Computed values

We ran r2SCAN meta-GGA on RuReO4 (space group Pc) and found that its ΔEf is -1.44 eV/atom.
We ran r2SCAN meta-GGA on Hf2MnB2 (space group P4/mbm) and found that its ΔEf is -0.64 eV/atom.
When CoFe2S6 (space group P21) is calculated with r²SCAN+rVV10, the ΔEf is -0.53 eV/atom.
We ran r2SCAN meta-GGA on YZrPS2 (space group Fddd) and found that its ΔEf is -1.79 eV/atom.